DFT results

InAlPAs (space group R3m, no. 160), neutral vacant Al site, under -1.5% of biaxial strain in the (0001) plane (on the ordered crystal's own axes), 28-atom cell, from the pure elements
functional: PET-OMat-S (machine-learned potential)
formation energy: 1.66 eV

MoSeS (space group P-3m1), neutral Mo vacancy (next to 6 Se), 36-atom cell, from the pure elements
functional: DFT (LDA)
remark: doubtful: it includes the strain energy of another functional's geometry
formation energy: 5.55 eV

LaGaTe3 (space group P3m1, no. 156), neutral Te self-interstitial, 35-atom cell, from the pure elements
functional: r2SCAN+rVV10
remark: doubtful: it includes the strain energy of another functional's geometry
formation energy: 1.16 eV

Ga2SeS (space group P3m1, no. 156), neutral Se on the S site (site 2 of 4), 48-atom cell, from the pure elements
functional: DFT (LDA)
remark: doubtful: it includes the strain energy of another functional's geometry
formation energy: 0.29 eV